| crystal | space group | system | theory | remark | result |
|---|---|---|---|---|---|
| Li on W's site in amorphous W39Si23N38 | - | mean over sites | PBEsol on r2SCAN geometries | not checked against measurements; a learned potential made the glass; sites were chosen for an easy hop of the host's atom | ΔE‡ for the hop into a neighboring W vacancy 0.25 eV |
| single Ag adatom on the Fe(100) surface | - | - | transition-state theory on r2SCAN+rVV10 with RPBE's prefactor | this method missed its lab check on barriers | rate constant k_hop(25 °C) per path, easiest direction 19000 s⁻¹; rate constant k_hop(100 °C) per path, easiest direction 760000 s⁻¹; rate constant k_hop(250 °C) per path, easiest direction 5.1e+07 s⁻¹; rate constant k_hop(400 °C) per path, easiest direction 5.2e+08 s⁻¹ |
| non-crystalline In-Ga oxide of metal composition In:Ga = 3:1 | - | O atom (neighbours Ga at 1.92 Å (which has 4 O), Ga at 2.00 Å (5 O), In at 2.32 Å (6 O), In at 2.34 Å (6 O); 2.5 Å from the defect) at an O vacancy (charge +2; the missing O was bonded to 3 In and 1 Ga; nearest metals In at 2.0 Å, In at 2.0 Å, Ga at 2.2 Å, In at 2.6 Å and Ga at 3.7 Å) | HSE06 on r2SCAN geometries | such values missed their lab check; a learned potential made the glass | nuclear quadrupole coupling constant C_Q of ¹⁷O 2.77 MHz; electric-field-gradient (EFG) asymmetry η 0.55 |
| am-HfO2 with a surface OH concentration of 6.7 per nm² | - | C atom (bonded to 2 H and 2 F) of intact adsorbed CH2F2, θ = 0.84 nm⁻² | HSE06 ΔSCF on r2SCAN+rVV10 geometries | its lab check passed, but had no case like this; one small patch, and a learned potential made the glass; less sure, as electrons probably drifted into a level that the hole pulls down | C 1s binding energy (referenced to the vacuum level of the adsorbate-free surface, calibrated to one measured line) 295.07 eV |
| a-SiO2 on a-InGaZnO4 | - | Ga vacancy with added 3 H (charge 0; 3.0 Å into the amorphous InGaZnO4 from the interface; nearest its centre are H at 1.3 Å, O at 1.7 Å and Ga at 1.8 Å) in a stack | PBEsol on HSE06 geometries | atoms' shifts narrowly missed their lab check; one small model of the interface; includes a wider rearrangement of the stack; an unsure alignment; atoms move off their sites | defect-induced initial-state O 1s core-level shift for one atom 4.6 Å from the defect center -0.56 eV; defect-induced initial-state Zn 2p core-level shift for one atom 5.8 Å from the defect center -0.24 eV |
| the gas-phase dissociation TeMePh⁺ → TePh⁺ + CH3 | - | - | ωB97M-V//ωB97X-D3(BJ) | not checked against measurements | fragmentation energy at 0 K 2.65 eV |
| gaseous NbCl4(NEtMe) | - | name: tetrachloro(ethylmethylamido)niobium | ωB97X-D3(BJ) | - | charge on the Nb atom from Hirshfeld population analysis (HPA) 0.76 e; lowest Hirshfeld (stockholder) charge at any one chlorine centre -0.24 e; most positive stockholder (Hirshfeld) charge of any Cl atom -0.19 e; net Hirshfeld charge on the ethylmethylamide ligand 0.10 e |
| α-cristobalite SiO2(101) surface with 4.9 single silanol groups per nm² | - | loss peak (mostly the bend of OH bonded to Hf and Si) in the infrared difference spectrum (after less before, reacting groups only, field normal to the surface, 20 cm-1 line width) of the step O-HfI3* + H → O-HfI2* + HI (earlier: HfI4 binds at O-H and loses I as HI), lateral cell size 1.6 nm² | r2SCAN+rVV10 | not checked against measurements; the product may have lower forms | IR intensity loss per cell (equivalent single line of the same peak height) 120 km/mol |
| reaction Co(CH3CH(CH3)NCHCNCH(CH3)CH3)* → Co* + CH3CH(CH3)NCHCNCH(CH3)CH3* on Co/Si-terminated CoSi(100) precovered with 12.8 Si per nm² | - | simulation cell of 1.56 nm² in the surface plane | harmonic transition-state theory on RPBE//rev-vdW-DF2 | the surface itself rearranges; the layer rearranges into a higher form than its reference, and a lower one may exist; the path may rise further; only an estimate, as no saddle converged | lg(k_rev/s⁻¹) at 300 °C, site-normalised, unit coverages -3.6 |
| an N vacancy with added 2 F near the interface of HfO2 on GaN(0001) | - | 1.5 Å into the GaN from interface 1, the Ga face, (0001), of GaN against HfO2 | TASK | one site in one model; a metastable level in HSE06; the same calculation in HSE06 missed its lab check | (0/-1) charge transition level above the VBM of GaN 2.31 eV |
| hydroxylated α-Al2O3(0001) slab carrying 15.3 bridging OH groups per square nanometer of surface | - | surface O atom (bonded to H and Al, and to Al of the adsorbate; donating an H bond to O; 0.2 Å above the adsorbate-free surface's top heavy atom) beside the adsorbed product of the step O-AlMe2* + H2O2 → O-AlMe(OMe)* + H2O (earlier: AlMe3 monomer binds at O-H and loses Me as CH4), θ = 0.73 nm⁻² | r2SCAN ΔSCF on r2SCAN+rVV10 geometries | its lab check passed, but had no case like this; the product may have lower forms | O 1s binding energy (referenced to the vacuum level of the adsorbate-free surface, calibrated to one measured line) 536.22 eV; ΔBE(O 1s) vs. the substrate peak 1.98 eV; initial-state contribution to the O 1s core-level shift relative to the substrate peak 1.42 eV; core-hole screening contribution to the O 1s BE shift relative to the substrate signal 0.56 eV |
| N on Si's site with added H near the interface of nitrided SiO2 on 4H-SiC(11-20) | - | 2.3 Å deep in the 4H-SiC, measured from interface 1 | HISS | one site in one model; a metastable level in HSE06; the same calculation in HSE06 missed its lab check | E(-1/-2) − EV in terms of the 4H-SiC valence band edge 3.23 eV |
| non-crystalline Ga-Zn oxide of metal composition Ga:Zn = 1:5 | - | O atom (of a hydroxyl; neighbours Ga at 1.84 Å (which has 4 O), Zn at 2.03 Å (4 O); H at 0.987 Å; 0.99 Å from the defect) at interstitial H (charge +1; as a hydroxyl; nearest metals Zn at 2.3 Å, Zn at 2.4 Å, Zn at 2.4 Å, Ga at 2.6 Å and Zn at 3.1 Å) | r2SCAN with a full core hole | such values missed their lab check; a learned potential made the glass; includes a lasting rearrangement of the glass | O K-edge XANES onset shift (same atom, with defect minus without) 1.84 eV; centre-of-gravity shift of the O K-edge absorption spectrum with respect to the same atom in the defect-free cell 1.36 eV |
| amorphous In-Zn oxide (In:Zn = 1:5) | - | O atom (neighbours Zn at 1.94 Å (which has 4 O), Zn at 1.96 Å (4 O), Zn at 1.96 Å (4 O), Zn at 2.03 Å (5 O)), defect-free, quenched sample 5 | r2SCAN meta-GGA | not checked against measurements; a learned potential made the glass | O 1s binding energy shift in the initial-state approximation, relative to the O mean in the pristine film 0.12 eV |
| bare Mo(110) surface | - | band of the rock of CH3 bonded to two Mo and Pt (2 modes per cell) at the reacting site after the step Pt(MeCp)Me3 → Pt(MeCp)Me2* + Me*, lateral cell size 1.1 nm² | r2SCAN+rVV10 | not checked against measurements; other bonds also changed, which the equation doesn't show; the product may have lower forms | integrated IR absorption intensity per cell, polarised along the surface normal 0.2 km/mol |
| wurtzite CdS | P63mc | interstitial K, with the pure elements as reservoirs | HSE06 hybrid DFT | a lower state may be missing; not checked against measurements | E_form (EF at midgap) -0.35 eV; most stable charge state with the Fermi level at midgap 1 e; E_f(q = +1, EF = E_VBM) -1.47 eV |
| WCl5 on the Si-terminated tetragonal WSi2(112) surface at an initial I coverage of 5.6 atoms/nm² | - | simulation cell of 1.24 nm² in the surface plane | rev-vdW-DF2 | the surface itself rearranges; the layer rearranges into a higher form than its reference, and a lower one may exist; the layer has a lower arrangement that the search missed; may include a further rebuilding of the surface | Bader charge on the adsorbate (net) -0.57 e; ΔWF on adsorption 0.29 eV; harmonic ν_max of the adsorbate 371 cm⁻¹ |
| N dangling bond (backed by three Ga) near the interface of Al2O3 on GaN(0001) | - | 1.0 Å into the GaN from interface 2, the N face, (000-1), of GaN against Al2O3, total charge 0, reaction: N-H + H′2 → N-H′ + HH′ | HSE06 hybrid DFT | one path at one site in one model; not checked against measurements | ΔEIS relative to a lone neutral passivated DB and H2 gas 0.82 eV; TS energy vs. isolated neutral passivated site + H2(g) 4.02 eV; EFS relative to isolated neutral passivated site + H2(g) 0.82 eV |
| pristine W(110) | - | Si atom (in SiH2; bonded to 2 H, and to 3 W of the surface) of reacted SiH3Cl (split into SiH3 (on W) and Cl (on W)), θ = 0.88 nm⁻² | PBEsol ΔSCF on r2SCAN+rVV10 geometries | not checked against measurements; other products may be lower | vacuum-referenced Si 2p3/2 BE shift (adsorbate-free substrate's work function added) from the gas-phase SiH3Cl value for Si with bonds to 3 H and Cl -3.21 eV |
| reaction cyclo[CH(SiI2)CHCHCHCH]* → cyclo[CH(SiI)CHCHCHCH]* + I* on Mo/Si-terminated tetragonal MoSi2(110) | - | - | optB88-vdW//rev-vdW-DF2 | the same calculation in rev-vdW-DF2 missed its lab check; the saddle has no imaginary mode on a rigid slab | transition-state energy relative to the adsorbed reactant 0.53 eV |
| first transition state in the aqueous oxidation of the Ge-Ge bond of Ge(OH)3-GeH3 (a cluster model of germanium) by H2O2 with HF | - | 3 further explicit waters, etchant at 1 mol/L, its parts already together, multistep oxidation; at this point: Ge-O forms, Ge-Ge breaks and 2 H transfers | B3LYP-D4/C-PCM | - | Ge–Ge distance to the leaving group 2.937 angstrom; absolute value of the imaginary frequency 54 cm⁻¹ |
| o-phase Hf0.5Zr0.5O2(100) on an amorphous SiO2 layer | - | Si atom (bonded to 4 O at 1.58 to 1.70 Å; 4.7 Å from the defect's centre; 1.0 Å into the amorphous SiO2 from the interface) at an O vacancy with added 2 H (charge +4; 0.4 Å into the amorphous SiO2 from the interface) in a stack | r2SCAN ΔSCF on HSE06 geometries | atoms' shifts narrowly missed their lab check; one small model of the interface; the alloy is an ordered stand-in; the passivant doesn't stay bonded at the defect; the frozen core made Si's shifts 12% too large in test molecules | Si 2p BE shift (reference: mean peak position inside the amorphous SiO2, defect absent) 0.95 eV |
| monoclinic zirconium oxide | P2_1/c, #14 | Si substitutional on Zr next to a N substitutional on O (SiZr–NO), charge 0, spin 1/2, on the O site with 4 Zr at a mean 2.21 Å, about C1 symmetry, nucleus: Zr with 6 O at 2.00 to 2.27 Å and 1 N at 2.86 Å, 2.86 Å from the atom with the most spin | HSE06 hybrid DFT | this charge is never the stable one; the isotropic part is numerically unsure by about 3 MHz; the isotropic part lacks core polarization | isotropic component of the ⁹¹Zr hyperfine tensor -0.60 MHz |
| amorphous InGaZnO_x (In/Ga/Zn molar ratio 1/3/6) | - | Zn atom (with a share of the trapped electrons; neighbours O at 1.90, 1.99 and 2.07 Å; nearest metal Ga at 2.38 Å; 4.61 Å from the defect) at an O vacancy holding one H (charge -1; as H on metal; the missing O was bonded to 2 Ga and 1 Zn; nearest metals Ga at 1.7 Å, Zn at 1.9 Å, Ga at 2.5 Å, Zn at 3.2 Å and Ga at 3.3 Å) | LAK on r2SCAN geometries | such values missed their lab check; a learned potential made the glass; it may ionize in a larger cell; metals trap two of the electrons, and in HSE06 such forms are almost never as stable as charge +1 | ⁶⁷Zn quadrupolar coupling constant C_Q -24.6 MHz; electric-field-gradient (EFG) asymmetry η 0.39 |